| formula | symmetry | method | result |
|---|---|---|---|
| Zr₂AsP₃S₁₂ | Pm, no. 6 | PBE | average bond length from P to its 4 closest atoms 2.113 angstrom; average bond length from As to its 4 closest atoms 2.253 angstrom |
| AlInP₂ | Cm, no. 8 | r2SCAN | average bond length from P to its 4 closest atoms 2.463 angstrom |
| Ga7AlSbP2As5 | Pm | PBEsol | average bond length from P to its 4 closest atoms 2.401 angstrom; average bond length from Sb to its 4 closest atoms 2.563 angstrom |
| Al₃Ga₂In₃P₃N₅ | Cm, no. 8 | PBEsol | average bond length from P to its 4 closest atoms 2.348 angstrom; average bond length from N to its 4 closest atoms 2.081 angstrom |
| Ga3AsP2O12 | C2 | PBEsol | average bond length from P to its 4 closest atoms 1.543 angstrom; average bond length from As to its 4 closest atoms 1.706 angstrom |
| sidorenkite (MnNa₃CPO₇) | - | PBEsol | average bond length from P to its 4 closest atoms 1.561 angstrom |
| Al₅In₂AsP₆ | Cm, no. 8 | PBEsol | average bond length from P to its 4 closest atoms 2.428 angstrom |
| ZnGeAsP | I2₁2₁2₁, no. 24 | r2SCAN | average bond length from P to its 4 closest atoms 2.362 angstrom |
| Al₆As₂PSb₃ | Pmm2, no. 25 | PBEsol | average bond length from P to its 4 closest atoms 2.424 angstrom |
| Ga₆P₂As₃Sb | Cm, no. 8 | PBE | average bond length from P to its 4 closest atoms 2.430 angstrom |